DFT results

NbPt4SSe9 (P3m1, no. 156) was studied in r2SCAN+rVV10, where its formation energy equals -0.6 eV per atom.
Within r²SCAN, CsKPdSi2 (P3m1, no. 156) (at the lattice parameters of CsRbPdSi2) is found to have a G_VRH of 7.94 GPa, an E_Hill of 20.64 GPa, a C11 of 16.36 GPa, a C12 of 6.96 GPa and a C13 of 2.39 GPa.
HfTiN (P4/nmm) was studied in GGA-PBEsol (remark: without LO-TO splitting), where its maximum zone-center phonon frequency (no LO-TO splitting) equals 525 cm^-1.
Ga3Al4P6As (R3m, no. 160) was studied in r²SCAN, where its formation energy equals -0.6 eV per atom.